First-principles data

monoclinic HfTaPd2Si4 in Pm, (100)-plane biaxial strain: -1% by TPSS => N(E) within ~0.2 eV of EF 0.331 states/eV per atom